Computed values

According to r2SCAN+rVV10, YIrGe (space group Pnma) has a bulk modulus of 149 GPa.
At the r²SCAN level, La4Hf3O12 (space group R-3) shows a bulk modulus of 153 GPa.